DFT results

crystal, case, theory, remark, 2D density of O(film)···Ta(electrode) close contacts [per nm²], smallest interatomic separation between film-side O and electrode-side Ta [Å], mean interfacial bond length between film O and electrode Ta [Å], 2D density of Zr(film)···C(electrode) close contacts [per nm²], smallest interatomic separation between film-side Zr and electrode-side C [Å], mean interfacial bond length between film Zr and electrode C [Å]
polar Pca2_1 Hf0.5Zr0.5O2(001) slab between two TaC(110) electrodes held at the same potential, "8 cation planes thick, ordered alloy, rock-salt TaC strained to fit the film, abrupt single-domain model, polarization counted from cubic fluorite, at the interface that the polarization points away from", r2SCAN+rVV10, not checked against measurements; the film reconstructed here, 15.1, 2.09, 2.15, 3.8, 2.32, 2.48